Calculated properties

Task: estimate the CAM-B3LYP result for O9SnSr3Ti2 (space group P-3m1).
Answer: calculated smallest direct gap 7.455 eV

Task: estimate the hybrid DFT (HSE06) result for AuPtSr8 (space group C2/m).
Answer: calculated band gap 0.00 eV

Q: What does SOGGA11 give for CsF4O2OsRb (space group Cm) (-3% biaxial strain in the (001) plane)?
A: The energy relative to the unstrained cell is 6.357 meV/atom and the mean in-plane stress, positive in tension is -1.117 GPa.

Task: estimate the HSEsol+SOC result for Se2Ta (space group R-3m) (+1.12% shear strain between [1-100] and [11-20]).
Answer: calculated band gap 0.00 eV
In the lab, unstrained Se2Ta (2H, P63/mmc) shows a band gap of 0 eV (a metal, no gap).

Task: estimate the r2SCAN+rVV10 result for BiS5SbSn2 (space group R3m) (remark: without LO-TO splitting).
Answer: highest zone-center phonon frequency 285 cm-1

Q: What does DFT-PBEsol give for BaTaNbF6 (space group P312)?
A: The shear modulus (Hill average) is 40.41 GPa, the Young's modulus (Hill average) is 106.2 GPa, the highest zone-centre vibration of the computed cell is 504.1 cm⁻¹, the energy of mixing from BaTa2F6 and BaNb2F6 in the P-31m structure is -2.173 meV/atom, the Poisson's ratio (Hill average) is 0.315 and the longitudinal speed of sound in a polycrystal is 4.775 km/s.

Q: What does PBEsol+D3 give for STe4Zn5 (space group Imm2) (remark: doubtful: it includes the strain energy of another functional's geometry)?
A: The formation energy is -0.28 eV/atom.

Q: What does DFT (r2SCAN) give for BBr2MgO3RbZn (space group R3)?
A: The calculated smallest direct gap is 4.830 eV.

Task: estimate the DFT (r2SCAN) result for AgCu4Nb (space group F-43m).
Answer: density of states within about 0.2 eV of the Fermi level 0.469 states/eV per atom

Task: estimate the r2SCAN-L result for C2Hf2Zr (space group R-3m).
Answer: formation energy -0.89 eV/atom

Task: estimate the optB88-vdW result for MoNZr (space group P4/nmm) (at 8 GPa).
Answer: density of states within about 0.2 eV of the Fermi level 0.419 states/eV per atom

Task: estimate the DFT-PBEsol result for CdSSe3Te2Zn5 (space group Cm) (remark: doubtful).
Answer: mean electronic relative permittivity 7.772 and long-wavelength refractive index (mean over directions) 2.788